Calculated properties

monoclinic Cd3UO6 (space group P21/c), neutral vacancy on the O sublattice
functional: r²SCAN
vacancy-induced change in total magnetic moment: 0.00 μB

Sm2Mo2C3 (space group C2/m), neutral C vacancy
functional: r²SCAN
remark: 4f moments left out
vacancy-induced change in total magnetic moment: 0.00 μB

1:2 ordered perovskite barium calcium niobate, neutral vacancy on the O sublattice
functional: r²SCAN
vacancy-induced change in total magnetic moment: 0.00 μB

orthorhombic Rb2RuONI5 (space group Pnma), neutral vacancy on the Ru sublattice
functional: r2SCAN+rVV10
vacancy-induced change in total magnetic moment: 0.00 μB

paraelectric strontium bismuth tantalum oxide (space group I4/mmm), neutral vacancy on the O sublattice
functional: r²SCAN
vacancy-induced change in total magnetic moment: 0.00 μB

Li2VSiO5 (space group P4/nmm), neutral O vacancy
functional: r2SCANh
vacancy-induced change in total magnetic moment: 2 μB

tetragonal CrTiTaO6 (space group P42nm), neutral vacancy on the O sublattice
functional: r2SCAN+U
vacancy-induced change in total magnetic moment: 0.00 μB

Ag2ZnSiO4 (space group Pc), neutral Zn vacancy
functional: r²SCAN
vacancy-induced change in total magnetic moment: 0.00 μB

φ-Mn3Al10, neutral vacancy on the Mn sublattice
functional: r²SCAN
vacancy-induced change in total magnetic moment: 2.76 μB

Cs3Fe2F9 (space group P63/mmc), neutral Fe vacancy
functional: r2SCAN+U
vacancy-induced change in total magnetic moment: 8 μB

tetragonal Hf2TiO6 (space group P42/mnm), neutral vacancy on the Hf sublattice
functional: r²SCAN
vacancy-induced change in total magnetic moment: 0.00 μB

delafossite LuAgO2 (space group R-3m), neutral vacancy on the O sublattice
functional: r²SCAN
vacancy-induced change in total magnetic moment: 0.00 μB

orthorhombic YAlC (space group Cmcm), neutral vacancy on the Al sublattice
functional: r²SCAN
vacancy-induced change in total magnetic moment: 0.00 μB

monoclinic BaPd2BiSb (space group P21/m), neutral vacancy on the Ba sublattice
functional: r2SCAN+rVV10
vacancy-induced change in total magnetic moment: 0.00 μB

tetragonal Al2MoO6 (space group P42/mnm), neutral vacancy on the Mo sublattice
functional: r²SCAN
vacancy-induced change in total magnetic moment: 2 μB

cubic gallium mononitride, neutral vacancy on the N sublattice
functional: r²SCAN
vacancy-induced change in total magnetic moment: 0.00 μB

ilmenite-type magnesium metastannate, neutral vacancy on the O sublattice
functional: r²SCAN
vacancy-induced change in total magnetic moment: 0.00 μB

BaPd3Zn2 (space group P6/mmm), neutral Ba vacancy
functional: r²SCAN
vacancy-induced change in total magnetic moment: 0.00 μB

monoclinic auric bromide (space group P21/c), neutral vacancy on the Br sublattice
functional: r2SCAN+rVV10
vacancy-induced change in total magnetic moment: 1 μB

orthorhombic MgZnSnO4 (space group Imma), neutral vacancy on the O sublattice
functional: r²SCAN
vacancy-induced change in total magnetic moment: 0.00 μB

BiAlS3 (space group Ama2), neutral S vacancy
functional: HSE06+D3
vacancy-induced change in total magnetic moment: 0.00 μB

monoclinic Y3RhGa3 (space group C2/m), neutral vacancy on the Ga sublattice
functional: r²SCAN
vacancy-induced change in total magnetic moment: 0.00 μB

maricite-type AgMnVO4, neutral vacancy on the O sublattice
functional: r2SCAN+rVV10
vacancy-induced change in total magnetic moment: 0.00 μB

orthorhombic CdAlSbTe (space group Pmn21), neutral vacancy on the Te sublattice
functional: r2SCAN+rVV10
vacancy-induced change in total magnetic moment: 0.00 μB

triclinic KNa2BaFeTi3Si4O18 (space group P1), neutral vacancy on the O sublattice
functional: r2SCAN+U
vacancy-induced change in total magnetic moment: 0.00 μB

orthorhombic ZrNb3C4 (space group Cmmm), neutral vacancy on the C sublattice
functional: r²SCAN
vacancy-induced change in total magnetic moment: 0.00 μB

FeB-type zirconium monogermanide, neutral vacancy on the Zr sublattice
functional: r²SCAN
vacancy-induced change in total magnetic moment: 0.00 μB

orthorhombic KSbTeO6 (space group Imma), neutral vacancy on the O sublattice
functional: HSE
vacancy-induced change in total magnetic moment: 0.00 μB

monoclinic SnGeS3 (space group P21/c), neutral vacancy on the S sublattice
functional: HSE06+D3
vacancy-induced change in total magnetic moment: 0.00 μB

CuSbSe (space group Pmn21), neutral Cu vacancy
functional: r²SCAN
vacancy-induced change in total magnetic moment: 0.00 μB

orthorhombic SrPtSn (space group Pnma), neutral vacancy on the Sn sublattice
functional: r²SCAN
vacancy-induced change in total magnetic moment: 0.00 μB

orthorhombic Y2TiO5 (space group Pnma), neutral vacancy on the O sublattice
functional: HSE
vacancy-induced change in total magnetic moment: 0.00 μB